Computed values

LiHTe (Pmc21), P_Te center (site 2 of 2), 12.5% P doping
functional: DFT-PBEsol
remark: doubtful
a: 6.685 angstrom
b: 4.389 angstrom
change in average atomic volume: -6.542 %